Simulation summary

InGaZnO4 (amorphous, low density, 5.53 g/cm³), O atom (bonded to 1 In and 2 Ga at 1.82 to 2.21 Å), undefected host, quenched structure no. 7 by HSE06 on r²SCAN geometries (remark: such values missed their lab check; a learned potential made the glass) => quadrupole coupling C_Q of ¹⁷O 5.68 MHz